Simulation summary

* Rb2VF2Cl4 [C2/m], (110) slab, slab thickness = 16.8 Å: HSEsol net spin moment 0.11 μB/atom
* Fe2CoB2 [P4/mbm], (101) slab, slab thickness = 7.6 Å: BEEF-vdW net spin moment 0.93 μB/atom
* CoPd3 [R-3m], (11-20) slab, slab thickness = 8.1 Å: GGA-PBEsol net spin moment 0.75 μB/atom
* PdNi [C2/m], (001) slab, slab thickness = 8.6 Å: GGA-PBEsol net spin moment 0.53 μB/atom
* Cr2Ni5Rh [I4/mmm]: r²SCAN (remark: doubtful: the run may have ended in a false, metastable or unconverged electronic or spin state) net spin moment 0.80 μB/atom
* TaTiMn4Al2 [P4/mmm]: LDA net spin moment 0.61 μB/atom
* Nb2V2S5Te3 [Pm]: r²SCAN+D3(BJ) net spin moment 0.33 μB/atom
* Fe4CoNi3B4 [Amm2]: r²SCAN net spin moment 0.92 μB/atom
* PdNiF6 [R-3], (10-10) slab, slab thickness = 7.1 Å: BEEF-vdW net spin moment 0.17 μB/atom
* CoCr2Te4 [C2/m], (110) slab, slab thickness = 11.2 Å: HSE06 net spin moment 1.04 μB/atom
* MnCoGa [I4mm], (110) surface, 10.4 Å film: r²SCAN net spin moment 1.67 μB/atom
* Rb3Mn2Br7 [I4/mmm]: HSE06 (remark: not the ground state) net spin moment 0.83 μB/atom
* VP2S6 [R3]: LDA net spin moment 0.11 μB/atom
* DyNi2Ge2 [I4/mmm]: HSE06 net spin moment 1.04 μB/atom
* MgNi3 [P63/mmc]: LDA net spin moment 0.28 μB/atom
* LaEu2Al6Ge6 [P-31m]: GGA-PBEsol net spin moment 0.93 μB/atom
* FeBiO4 [I41md]: r²SCAN net spin moment 0.52 μB/atom
* Sr2CuCrO3S [P4/nmm], (100) slab, slab thickness = 9.7 Å: r²SCAN+rVV10 net spin moment 0.38 μB/atom
* Mg5VO6 [C2/m], (010) slab, slab thickness = 4.5 Å: r²SCAN+D3(BJ)-ATM net spin moment 0.18 μB/atom
* FeAs, (001)-oriented film, thickness ≈ 9 Å, Bi substituted for the outermost As: HISS net spin moment 1.16 μB/atom
* Rb3CrH6 [Fm-3m]: r²SCAN net spin moment 0.30 μB/atom
* CsCuF3 [P4/mbm], (101) slab, slab thickness = 10.0 Å: GGA-PBEsol net spin moment 0.07 μB/atom
* CsCo2S2 [I4/mmm], (100) slab, slab thickness = 3.7 Å: r²SCAN net spin moment 0.56 μB/atom
* MnPtSe4 [P2/m]: rev-vdW-DF2 net spin moment 0.45 μB/atom